DFT results

reaction Ru(C2H5)Cp(CO)2* → Ru(C2H5)(CO)2* + (Cp)* on Ru(0001) precovered with 10.1 H per nm², periodic surface cell of 1.59 square nanometres | r2SCAN+rVV10//rev-vdW-DF2 (remark: the same calculation in rev-vdW-DF2 missed its lab check on clean surfaces' barriers; the barrier may be too high, as the path starts above the reactants' lowest state; the search may have missed a lower arrangement of the layer; DFT didn't follow the whole path; the clean surface's value is doubtful) | energy of the transition state less that on the clean surface, both relative to the gas: 1.22 eV
reaction AlH3(N(CH3)3)* → AlH3* + N(CH3)3* on Mo(110) precovered with 2.3 acac per nm², 1.75 nm² cell, acac: acetylacetonate | r2SCAN+rVV10//rev-vdW-DF2 (remark: the same calculation in rev-vdW-DF2 missed its lab check on clean surfaces' barriers; the layer has a lower arrangement that the search missed; the clean surface was searched harder than the layer; only an estimate, as no saddle converged; the clean surface's cell may differ in width) | energy of the transition state less that on the clean surface, both relative to the gas: 0.51 eV